DFT results

WNi4Al3 (space group I4/mmm)
functional: PET-OMat-S (machine-learned potential)
cell volume per atom: 13 Å^3/atom

SnY4S7 (space group P-3m1)
functional: vdW-DF-cx
cell volume per atom: 25 Å^3/atom